Simulation summary

| Compound | System | Functional | Remark | Result |
|---|---|---|---|---|
| (101) face of low cristobalite (SiO2) carrying 4.9 NH2 per nm² | reaction N-H* + Si2Cl6 → N-Si(SiCl3)Cl2* + HCl (first ligand exchange; SiCl3 = trichlorosilyl), 1.63 nm² surface cell | transition-state theory on ωB97M-V//r2SCAN+rVV10 with a CCSD(T) cluster correction | r2SCAN+rVV10 missed its lab check on barriers; a higher saddle may lie on the way; the products lie above the transition state; the surface is metastable, as it has a lower form | log10 of the reaction rate per free site in s⁻¹ from the gas at 1 Torr and 100 °C 4.0; log10 of the reaction rate per free site in s⁻¹ from the gas at 1 Torr and 200 °C 2.8; log10 of the reaction rate per free site in s⁻¹ from the gas at 1 Torr and 300 °C 2.1; log10 of the reaction rate per free site in s⁻¹ from the gas at 1 Torr and 400 °C 1.6; log10 of the rate coefficient in s⁻¹ for crossing the barrier out of the adsorbed state at 100 °C 7.2; log10 of the rate coefficient in s⁻¹ for crossing the barrier out of the adsorbed state at 200 °C 8.4 |
| 2×1 reconstruction of the clean Si(001) surface | reaction SiHCl3(g) → SiCl3* + H* (dissociative adsorption) at the two atoms of one dimer (bare Si and bare Si), 2.36 nm² surface cell | transition-state theory on HSE06-D3(BJ)//r2SCAN+rVV10 | r2SCAN+rVV10 missed its lab check on barriers | log10 of the reaction rate per free site in s⁻¹ from the gas at 1 Torr and 400 °C 2.6; log10 of the reaction rate per free site in s⁻¹ from the gas at 1 Torr and 600 °C 2.3; log10 of the reaction rate per free site in s⁻¹ from the gas at 1 Torr and 800 °C 2.2; log10 of the reaction rate per free site in s⁻¹ from the gas at 1 Torr and 1000 °C 2.2; log10 of the rate coefficient in s⁻¹ for crossing the barrier out of the adsorbed state at 400 °C 9.9; log10 of the rate coefficient in s⁻¹ for crossing the barrier out of the adsorbed state at 600 °C 10.4 |
| Si0.5Ge0.5(100)-(2×1) slab whose dimer atoms each carry one H | reaction Si-H* + WF6 → Si-WF5* + HF (ligand exchange on a hydrogen-ended surface), 1.22 nm² surface cell | transition-state theory on RPBE//r2SCAN+rVV10 | not checked against measurements; a higher saddle may lie on the way; one random arrangement of the alloy | log10 of the reaction rate per free site in s⁻¹ from the gas at 1 Torr and 100 °C -28.4; log10 of the reaction rate per free site in s⁻¹ from the gas at 1 Torr and 200 °C -22.0; log10 of the reaction rate per free site in s⁻¹ from the gas at 1 Torr and 300 °C -17.9; log10 of the reaction rate per free site in s⁻¹ from the gas at 1 Torr and 400 °C -14.9 |